First-principles data

crystal & system & method & remark & result \\
\hline
otherwise H-passivated Si(001)-2×1 surface with non-rebonded SB steps & reaction SiHCl3(g) → SiHCl2* + Cl* (dissociative adsorption) at two neighbouring atoms of a step's edge (bare Si and bare Si), A = 4.73 nm² per surface cell & transition-state theory on rev-vdW-DF2//r2SCAN+rVV10 & r2SCAN+rVV10 missed its lab check on barriers; a higher saddle may lie on the way; a spin crossing wasn't calculated & base-10 logarithm of the per-site rate (s⁻¹, per free site) of barrier crossing from the gas at 1 Torr and 400 °C 0.7; base-10 logarithm of the per-site rate (s⁻¹, per free site) of barrier crossing from the gas at 1 Torr and 600 °C 0.8; base-10 logarithm of the per-site rate (s⁻¹, per free site) of barrier crossing from the gas at 1 Torr and 800 °C 1.0; base-10 logarithm of the per-site rate (s⁻¹, per free site) of barrier crossing from the gas at 1 Torr and 1000 °C 1.1; log10 of the rate constant in s⁻¹ from the adsorbed state at 400 °C 9.2; log10 of the rate constant in s⁻¹ from the adsorbed state at 600 °C 9.8 \\
hydroxylated α-cristobalite SiO2(101) with 4.9 single silanols per nm² & reaction O-AlMe(OiPr)* + H → O-AlMe* + iPrOH (ligand's removal by a hydrogen atom; following O-H* + AlMe2(OiPr) → O-AlMe(OiPr)* + CH4; the grafted Al is bonded to one O and one OH of the surface), A = 1.63 nm² per surface cell & transition-state theory on ωB97M-V//r2SCAN+rVV10 & not checked against measurements; the products lie above the transition state & base-10 logarithm of the per-site rate (s⁻¹, per free site) of barrier crossing from the gas at 1 Torr and 100 °C -10.3; base-10 logarithm of the per-site rate (s⁻¹, per free site) of barrier crossing from the gas at 1 Torr and 200 °C -7.0; base-10 logarithm of the per-site rate (s⁻¹, per free site) of barrier crossing from the gas at 1 Torr and 300 °C -4.9; base-10 logarithm of the per-site rate (s⁻¹, per free site) of barrier crossing from the gas at 1 Torr and 400 °C -3.4 \\